Simulation summary

- Pb3Sc4O9 in R-3m: DFT-r2SCAN CBM effective mass 0.39 m_e
- scandium hafnium sulfide Sc2HfS4 in #65, neutral S vacancy defect (4-fold site), 28-atom cell: vdW-DF-C09 density of states within about 0.4 eV of the Fermi energy 0.445 states/eV per atom